Computed values

* orthorhombic VIr: LDA mean Fermi velocity ⟨vF⟩ 2.913 10⁵ m/s
* orthorhombic MgAl (Cmcm): r2SCAN (remark: doubtful) mean Fermi velocity ⟨vF⟩ 10.14 10⁵ m/s
* YRhC2 (Amm2), -2% uniaxial strain along [010]: r2SCAN (remark: doubtful) mean Fermi velocity ⟨vF⟩ 3.655 10⁵ m/s
* tetragonal Nb₂CuSn (P4/mmm): r2SCAN (remark: doubtful) mean Fermi velocity ⟨vF⟩ 5.161 10⁵ m/s